Computed values

At the hybrid DFT (HSE06) level, Ti$_5$Ir$_6$Cu intermetallic in Immm shows a formation energy from the elements of -0.9 eV/atom.
At the DFT (PBEsol) level, NiAsO$_2$ in P1 (magnetic ordering: ferromagnetic) shows a DOS near E$_F$ (about ±0.4 eV) of 0.400 states/eV per atom, a spin polarization around the Fermi energy of -19.04 % and a highest spin magnetic moment among all atomic sites of 0.801 Bohr magnetons.